Compound & Symmetry & Case & Theory & Work function [eV] \\
\hline
Ta2As3P & Cm & (010) surface, 8.3 Å film & r2SCAN & 4.65 \\